Computed values

Mo4S3Se2Te3 (P3m1), Fe substituting for Mo (site 2 of 4), 1 in 12; DFT-LDA (remark: doubtful: it includes the strain energy of another functional's geometry); substitutional energy 1.8 eV
Ba2AgAuBi2 (P-6m2), (11-20) surface, 7.5 Å film; DFT (PBEsol); work function 3.2 eV
SiSn (P1), substitutional boron impurity at the silicon site (site 4 of 4), 1/16 substitution; PET-MAD-S 1.6 (machine-learned potential); substitutional energy 0.9 eV
rock-salt YBi (Fm3̄m); DFT (r2SCAN); formation enthalpy -1.1 eV per atom [experiment: formation enthalpy = -44 kcal/mol (NaCl type)]
Ni₂GeSi (Pmn2₁); DFT (PBEsol) (remark: without LO-TO splitting); highest phonon wavenumber at q = 0 (without LO–TO splitting) 396 cm^-1
Cd₂ZnSTe₂ (P3m1), substitutional indium impurity at the zinc site, 1/4 substitution; DFT (PBEsol); calculated energy of the lowest unoccupied state relative to the highest occupied state 0.000 eV
InYAl₂N₄ (P3m1), neutral native aluminum interstitial, supercell of 32 atoms; DFT (PBEsol); calculated maximum bandgap in the neighbourhood of the Fermi energy 0.865 eV; calculated energy of the lowest unoccupied state relative to the highest occupied state 0.000 eV
α-MoB₂, (112̄0)-oriented surface, slab thickness = 10.6 Å; r²SCAN+rVV10 (remark: doubtful: it includes the strain energy of another functional's geometry); surface energy σ 2.5 J/m^2
Bi₃SbS₃Te₃ (Cm); PBE+D3; formation enthalpy -0.3 eV per atom
Pb₃S₂Se (I4/mmm), (110)-oriented surface, slab thickness = 6.0 Å; PBE0@PBE; calculated VBM–CBM gap 2.6 eV
1T-SnSe₂ (P3̄m1), nanosheet, 5 monolayers; PBE+D3(BJ); IP 5.8 eV
rock-salt MgS (Fm-3m); DFT-LDA; calculated maximum bandgap in the neighbourhood of the Fermi energy 2.675 eV; calculated energy of the lowest unoccupied state relative to the highest occupied state 2.675 eV